DFT results

Calculations on SF6 adsorbed on Si(110), with one H on each top Si atom (coverage 0.80 per nm², intact) with r²SCAN+rVV10 (remark: not checked against measurements) yield an adsorption energy, negative when adsorption is favourable of -0.18 eV.
With RPBE-D3//r²SCAN+rVV10, we obtain for SiH4 on α-quartz SiO2(0001) with 9.7 geminal silanols per nm² (adsorbed as the whole molecule, 0.70 per square nanometre) (remark: the same calculation in r2SCAN+rVV10 missed its lab check) an adsorption energy, negative when adsorption is favourable of -0.18 eV.
Calculations on (di-sec-butylamino)silane adsorbed on hydroxylated α-Al2O3(0001), with 15.3 bridging OH per nm² (coverage 0.73 per nm², intact) with ωB97M-V//r²SCAN+rVV10 (remark: not checked against measurements) yield an adsorption energy, negative when adsorption is favourable of -0.91 eV.
With rev-vdW-DF2//r²SCAN+rVV10, we obtain for ZrCl4 adsorbed on fluorinated monoclinic HfO2(001), with 7.6 bridging F per nm² (coverage 0.95 per nm², intact) (remark: not checked against measurements; one of several forms of this termination; the surface is metastable, as it has a lower form) an adsorption energy, negative when adsorption is favourable of -2.07 eV.